DFT results

antipolar orthorhombic (Pbca) Hf0.5Zr0.5O2 with B on 12.5% of the cation sites and compensating vacancies on 3.12% of the O sites, stress-free, one quasi-random Hf14Zr14B4O62 cell / r2SCAN+rVV10 / effective coordination of B atoms: 3.0 / mean bond length of boron atoms: 1.386 angstrom / effective coordination of Hf atoms: 6.6 / mean bond length of hafnium atoms: 2.122 angstrom / effective coordination of Zr atoms: 6.5 / mean bond length of zirconium atoms: 2.136 angstrom